Simulation summary

In4Te3 (space group R-3m), (10-11) surface, 11.1 Å film by DFT (PBEsol) (remark: doubtful) => mean density of states in a window of roughly ±0.2 eV centred on E_F 0.333 states/eV per atom
niobium antimonide (Nb5Sb4) (space group I4/m, #87), (001) slab, slab thickness = 3.6 Å by DFT (PBEsol) (remark: doubtful: it includes the strain energy of another functional's geometry) => surface energy σ 1.67 J/m2
zirconium vanadium carbide (ZrVC2) (space group R-3m, #166), (11-20) slab, slab thickness = 7.8 Å by DFT (r2SCAN) => mean density of states in a window of roughly ±0.2 eV centred on E_F 0.343 states/eV per atom
zinc-blende InP (space group F-43m, #216), (110) slab, slab thickness = 22.9 Å by DFT (PBEsol) => calculated electronic band gap 0.87 eV [experiment: bulk InP (F-43m): band gap 1.35 eV (300 K)]
hafnium vanadium oxide (HfVO4) (space group P-421m, #113), (100) slab, slab thickness = 4.7 Å by WC (remark: doubtful: differences from other cells or methods may come from unequal k-meshes, smearings or other settings) => DOS spin polarization near E_F 99.96 %
cobalt palladium silicide (Co3PdSi4) (space group R3, #146), neutral palladium antisite on the silicon site (next to 6 Co, 1 Pd and 6 Si), 32-site supercell, all Δμ = 0 relative to the elemental phases by DFT (LDA) (remark: doubtful: it includes the strain energy of another functional's geometry) => defect formation energy 0.55 eV
trigonal Te by PBE+SOC => calculated electronic band gap 0.00 eV [experiment: band gap 0.32 eV (298 K)]
ordered InAl2.5Ga0.5NAs3 (space group Cm, #8) by PET-OMAD-S (machine-learned potential) => G_Hill 39.09 GPa, isotropic Young's modulus in the Voigt–Reuss–Hill (VRH) scheme 100.3 GPa, highest zone-center phonon frequency of the computed cell 661.2 1/cm, mixing enthalpy with respect to Pmm2 InGa3NAs3 and Pmm2 InAl3NAs3 9.522 meV per atom
Be3Mg intermetallic (space group P-6m2, #187) by DFT (r2SCAN) => mean density of states in a window of roughly ±0.4 eV centred on E_F 0.148 states/eV per atom, G_Hill 74.02 GPa, isotropic Young's modulus in the Voigt–Reuss–Hill (VRH) scheme 170.3 GPa, C11 154.9 GPa, C12 52.12 GPa, C13 25.02 GPa
Ti3GeO8 (space group P3m1) by HSEsol => calculated electronic band gap 5.06 eV
ordered ZnSe0.5S0.5 (space group P-4m2, #115) by DFT (PBEsol) => calculated electronic band gap 1.56 eV
ordered PbSe0.5Te0.5 (space group P4mm, #99), (110) slab, slab thickness = 6.3 Å by HSE06@PBE => CBM depth below vacuum 3.23 eV
TaNb2N3, (10-10) film, about 7 Å thick ({11-20} on the underlying hexagonal axes) by DFT (PBE) => vacuum work function 4.18 eV
Al2 As1 In2 N3 (space group Cm, #8), (010) slab, slab thickness = 8.8 Å by DFT (LDA) => calculated electronic band gap 0.55 eV
PtAu intermetallic (space group P-6m2, #187), mercury substitutional on gold, 1/18 substitution by PET-OMat-S (machine-learned potential) => substitution energy 0.01 eV
MgZnGe2O6 (space group Cm) by DFT (PBE) => effective mass of electrons 0.29 mₑ